First-principles data

| compound | space group | case | theory | computed energy gap between occupied and unoccupied states [eV] | net magnetic moment of the simulation cell (spin only) [μ_B] | largest on-site spin moment [μ_B] |
|---|---|---|---|---|---|---|
| CsCdF3 | R-3m | Au substituting for Cd, under +3% of biaxial strain in the (111) plane (on the ordered crystal's own axes), 25% Au | HSE06@PBE | 2.379 | 1 | 0.601 |